{"formula": "In2HfC", "sg": "No. 194", "xc": "r2SCAN+SOC", "heat of formation [eV atom⁻¹]": 0.69}
{"formula": "ordered YSc0.5Al0.5N2", "sg": "No. 119", "xc": "r²SCAN", "heat of formation [eV atom⁻¹]": -1.70}
{"formula": "CaCu4As2", "sg": "No. 136", "xc": "GGA-PBEsol", "heat of formation [eV atom⁻¹]": -0.37}
{"formula": "Zr2Cu3AgGe4", "sg": "No. 21", "xc": "PET-OMAD-S (machine-learned potential)", "heat of formation [eV atom⁻¹]": -0.29}
{"formula": "Zn2GaAl", "sg": "Pmma", "xc": "MACE-MPA-0 (machine-learned potential)", "heat of formation [eV atom⁻¹]": 0.03}
{"formula": "zirconium(II) iodide (ZrI2)", "sg": "No. 160", "xc": "HSE06+D3(BJ)", "remark": "doubtful: it includes the strain energy of another functional's geometry", "heat of formation [eV atom⁻¹]": -1.36, "observed": "ZrI2 (phase not stated): formation enthalpy -62 kcal/mol (298 K)"}
{"formula": "MgGaB4", "sg": "No. 191", "xc": "r²SCAN", "heat of formation [eV atom⁻¹]": 0.09}
{"formula": "CrNbN2", "sg": "Cm", "xc": "vdW-DF-cx", "remark": "doubtful: it includes the strain energy of another functional's geometry", "heat of formation [eV atom⁻¹]": -1.23}